Simulation summary

scheelite-type sodium cerium double molybdate in I-4
functional: r2SCAN+U
remark: the magnetic order is undecided
total magnetic moment per atom: 0.1 μB per atom

hafnon (hafnium(IV) silicate)
functional: r2SCAN+rVV10
total magnetic moment per atom: 0.0 μB per atom

SrPtAs in P63/mmc
functional: r2SCAN+rVV10
total magnetic moment per atom: 0.0 μB per atom

tetragonal Cu2GaAlS4 in I-4
functional: HSE06
total magnetic moment per atom: 0.0 μB per atom

ThRu2Al10 in Cmcm
functional: r2SCAN
total magnetic moment per atom: 0.0 μB per atom

LiSmS2 in R-3m
functional: r2SCAN
remark: 4f moments left out
total magnetic moment per atom: 0.0 μB per atom

BaMn2As2 in I4/mmm
functional: r2SCAN
total magnetic moment per atom: 0.0 μB per atom

orthorhombic Pr2Co2GaC in Immm
functional: r2SCAN
remark: 4f moments left out
total magnetic moment per atom: 0.0 μB per atom

orthorhombic Ca2FeO4 in Cmce
functional: r2SCAN+U
remark: the magnetic order is undecided
total magnetic moment per atom: 0.6 μB per atom

monoclinic Li4AlCr3O8 in P2/m
functional: r2SCAN+U
total magnetic moment per atom: 0.0 μB per atom

Rb2TiTeO6 in Fm-3m
functional: r2SCAN+rVV10
total magnetic moment per atom: 0.0 μB per atom

rock-salt CaTe in Fm-3m
functional: r2SCAN
total magnetic moment per atom: 0.0 μB per atom

monoclinic Na3SbO4 (trisodium antimonate) in P2/c
functional: r2SCAN
total magnetic moment per atom: 0.0 μB per atom

hexagonal Sr3Rh(CN)3 in P6_3/m
functional: r2SCAN
total magnetic moment per atom: 0.0 μB per atom

tetragonal AgCuHgGeSe4 in I-4
functional: r2SCAN+rVV10
total magnetic moment per atom: 0.0 μB per atom

Rb4NaTa5O15 in Pm
functional: r2SCANh
total magnetic moment per atom: 0.0 μB per atom

orthorhombic Ca2ZrO4 in Pbam
functional: r2SCAN+rVV10
total magnetic moment per atom: 0.0 μB per atom

orthorhombic AcPd2Tl in Pmma
functional: r2SCAN
total magnetic moment per atom: 0.0 μB per atom

orthorhombic Tb4O4S3 in Amm2
functional: r2SCANh
remark: 4f moments left out
total magnetic moment per atom: 0.0 μB per atom

TcRu2 in Cmcm
functional: r2SCAN
total magnetic moment per atom: 0.0 μB per atom

honeycomb layered Na3Co2SbO6
functional: r2SCAN+U+rVV10
remark: the magnetic order is undecided
total magnetic moment per atom: 0.5 μB per atom

rhombohedral Zr3Co8Cu in R3m
functional: r2SCAN
total magnetic moment per atom: 0.8 μB per atom

Ge2As2Te5 in P-3m1
functional: rev-vdW-DF2
total magnetic moment per atom: 0.0 μB per atom

orthorhombic LaZrSbO6 in Pna2_1
functional: r2SCANh
total magnetic moment per atom: 0.0 μB per atom